ZrSc2CaO6 [R-3, #148] / HSE06 hybrid DFT / energy of formation: -3.52 eV/atom
AuLi2I [Fm-3m, #225] / SevenNet-l3i5 (machine-learned potential) / energy of formation: -0.59 eV/atom
NiTa [P4/nmm, #129] / DFT-LDA / energy of formation: -0.25 eV/atom
InCs2P [Amm2, #38] / RPA@r²SCAN / energy of formation: -0.36 eV/atom